Computed values

Formula, Symmetry, Functional, Result, measured
Sr2Ca(PO4)2, R-3m, "a calculation of effective masses (r²SCAN on HSE06's structure, without spin-orbit coupling)", electron density-of-states effective mass 0.54 m_e; hole density-of-states effective mass 5.97 m_e; average effective mass of holes 3.15 m_e; minimum interband spacing to the next-higher band over near-edge electron states 0.63 eV; electron effective mass in the lightest direction 0.50 m_e; electron effective mass in the heaviest direction 0.65 m_e, -
zinc-blende GaP, F-43m, r²SCAN, electron density-of-states effective mass 1.30 m_e; hole density-of-states effective mass 1.39 m_e; minimum interband spacing to the next-higher band over near-edge electron states 0.18 eV; electron effective mass in the lightest direction 0.34 m_e; electron effective mass in the heaviest direction 0.34 m_e; energy of the lowest opposite-spin conduction state above the conduction band minimum 0.00 eV, "electron mass = 0.254 m_e (n-type, cyclotron mass, B along [100], pulsed-field cyclotron resonance)"
ZnCl2, I-42d, "a calculation of effective masses (r²SCAN on HSE06+D3's structure, without spin-orbit coupling)", electron density-of-states effective mass 0.44 m_e; hole density-of-states effective mass 3.72 m_e; average effective mass of holes 2.01 m_e; minimum interband spacing to the next-higher band over near-edge electron states 2.08 eV; electron effective mass in the lightest direction 0.45 m_e; electron effective mass in the heaviest direction 0.45 m_e, -
AlSiCN, P3m1, "a calculation of effective masses (r²SCAN on HSE06's structure, without spin-orbit coupling)", electron density-of-states effective mass 1.19 m_e; hole density-of-states effective mass 2.23 m_e; average effective mass of holes 1.07 m_e; minimum interband spacing to the next-higher band over near-edge electron states 0.81 eV; electron effective mass in the lightest direction 0.45 m_e; electron effective mass in the heaviest direction 0.47 m_e, -
In2AlN3, Cmc2_1, "a calculation of effective masses (r²SCAN on HSE06's structure, without spin-orbit coupling)", electron density-of-states effective mass 0.16 m_e; hole density-of-states effective mass 2.50 m_e; average effective mass of holes 1.83 m_e; minimum interband spacing to the next-higher band over near-edge electron states 2.66 eV; electron effective mass in the lightest direction 0.16 m_e; electron effective mass in the heaviest direction 0.17 m_e, -
Bi2Ge2S5, P-3m1, r²SCAN+rVV10, electron density-of-states effective mass 0.43 m_e; hole density-of-states effective mass 1.55 m_e; minimum interband spacing to the next-higher band over near-edge electron states 0.58 eV; electron effective mass in the lightest direction 0.18 m_e; electron effective mass in the heaviest direction 8.51 m_e; energy of the lowest opposite-spin conduction state above the conduction band minimum 0.00 eV, -
La3InTe6, Pnnm, r²SCAN+rVV10, electron density-of-states effective mass 0.90 m_e; hole density-of-states effective mass 1.58 m_e; minimum interband spacing to the next-higher band over near-edge electron states 0.00 eV; electron effective mass in the lightest direction 0.28 m_e; electron effective mass in the heaviest direction 4.15 m_e; energy of the lowest opposite-spin conduction state above the conduction band minimum 0.00 eV, -
Cd5Te4Se, I-4, "r²SCAN+rVV10, without spin-orbit coupling, at 300 K", electron density-of-states effective mass 0.09 m_e; hole density-of-states effective mass 1.57 m_e, -
Sr4As2O, I4/mmm, r²SCAN+rVV10, electron density-of-states effective mass 0.35 m_e; hole density-of-states effective mass 2.24 m_e; minimum interband spacing to the next-higher band over near-edge electron states 0.64 eV; electron effective mass in the lightest direction 0.23 m_e; electron effective mass in the heaviest direction 0.88 m_e; energy of the lowest opposite-spin conduction state above the conduction band minimum 0.00 eV, -
MgCd7Te8, F-43m, r²SCAN+rVV10, electron density-of-states effective mass 0.11 m_e; hole density-of-states effective mass 1.83 m_e; minimum interband spacing to the next-higher band over near-edge electron states 0.80 eV; electron effective mass in the lightest direction 0.11 m_e; electron effective mass in the heaviest direction 0.11 m_e; energy of the lowest opposite-spin conduction state above the conduction band minimum 0.00 eV, -
Mg2Sn2As3P, C2, r²SCAN, electron density-of-states effective mass 0.11 m_e; hole density-of-states effective mass 0.70 m_e; minimum interband spacing to the next-higher band over near-edge electron states 0.59 eV; electron effective mass in the lightest direction 0.11 m_e; electron effective mass in the heaviest direction 0.13 m_e; energy of the lowest opposite-spin conduction state above the conduction band minimum 0.00 eV, -
AgCd2InSe4, I-42m, r²SCAN+rVV10, electron density-of-states effective mass 0.08 m_e; hole density-of-states effective mass 0.80 m_e; minimum interband spacing to the next-higher band over near-edge electron states 2.26 eV; electron effective mass in the lightest direction 0.08 m_e; electron effective mass in the heaviest direction 0.09 m_e; energy of the lowest opposite-spin conduction state above the conduction band minimum 0.00 eV, -
YMoN3, Pna21, r²SCAN+rVV10, electron density-of-states effective mass 1.68 m_e; hole density-of-states effective mass 3.96 m_e; minimum interband spacing to the next-higher band over near-edge electron states 0.00 eV; electron effective mass in the lightest direction 0.64 m_e; electron effective mass in the heaviest direction 1.76 m_e; energy of the lowest opposite-spin conduction state above the conduction band minimum 0.00 eV, -
InAlTe3, Cc, "a calculation of effective masses (r²SCAN on HSE06's structure, without spin-orbit coupling)", electron density-of-states effective mass 0.48 m_e; hole density-of-states effective mass 4.50 m_e; average effective mass of holes 1.16 m_e; minimum interband spacing to the next-higher band over near-edge electron states 0.41 eV; electron effective mass in the lightest direction 0.20 m_e; electron effective mass in the heaviest direction 0.45 m_e, -
Sn3WO6, P6_3, r²SCAN+rVV10, electron density-of-states effective mass 5.91 m_e; hole density-of-states effective mass 6.56 m_e; minimum interband spacing to the next-higher band over near-edge electron states 0.00 eV; electron effective mass in the lightest direction 0.97 m_e; electron effective mass in the heaviest direction 2.51 m_e; energy of the lowest opposite-spin conduction state above the conduction band minimum 0.00 eV, -
Ag3VO4, C2/c, "r²SCAN+rVV10, without spin-orbit coupling, at 300 K", electron density-of-states effective mass 2.64 m_e; hole density-of-states effective mass 2.45 m_e, -